Computed values

InGaZnO₄ (amorphous), O atom (bonded to 1 In and 2 Ga; 3.86 Å from the defect) at an O vacancy holding two H (charge +2; as one H on metal and a hydroxyl; the missing O was bonded to 3 In and 1 Zn; nearest metals In at 1.8 Å, Zn at 2.0 Å, In at 2.4 Å, In at 2.6 Å and Ga at 3.5 Å); DFT-r2SCAN (remark: such values missed their lab check; a learned potential made the glass; includes a lasting rearrangement of the glass); C_Q(¹⁷O) 4.69 MHz; electric field gradient asymmetry parameter 0.37